First-principles data

The reaction OH* + aniline → NHPh* + H2O on α-cristobalite SiO<sub>2</sub>(101) surface with a single-silanol density of 4.9 nm⁻² (1.63 nm² cell, gas at 10 Pa) was studied in transition-state theory on rev-vdW-DF2//r2SCAN+rVV10 (remark: this method missed its lab check on sticking probabilities), where its Arrhenius activation energy E<sub>a</sub> with the adsorbed state as initial state, T = 250 °C equals 1.56 eV, its base-10 logarithm of the unimolecular rate constant from the adsorbed state in s⁻¹ at 250 °C equals -3.3, its log10(k_−1/s⁻¹) for the reverse step at 250 °C equals 5.0 and its log10 of the reactive sticking coefficient at 250 °C equals -14.3. Within transition-state theory on HSE06-D3(BJ)//r2SCAN+rVV10, the reaction O-H* + HfCl4 → O-HfCl3* + HCl at a full inhibitor layer of (dimethylamino)trimethylsilane (bound by SiMe3(NMe2) + H* → SiC3H9* + C2H7N; 2.0 per nm²), less one molecule per cell, on β-Si3N4(0001) with 6.0 OH and 6.0 NH per nm² (1.50 nm² cell, gas at 10 Pa) (remark: not checked against measurements; from a constrained structure, not a true saddle; the slab has a lower form; with estimated vibrations) is found to have an Arrhenius activation energy E<sub>a</sub> with the adsorbed state as initial state, T = 250 °C of 1.59 eV, a base-10 logarithm of the unimolecular rate constant from the adsorbed state in s⁻¹ at 250 °C of -2.2 and a log10 of the reactive sticking coefficient at 250 °C of -1.2.